Calculated properties

formula  space group  functional  shear modulus [GPa]  Young's modulus [GPa]
Ca2Al3Si  R-3m  DFT (r2SCAN)  50  120
RuZn8Ge7As12P4  P1  DFT (r2SCAN)  45  112